Crystal	Space group	Case	Method	E_surf [J/m^2]
Ba2NdAlO5	P21	(001) surface	r2SCAN	0.97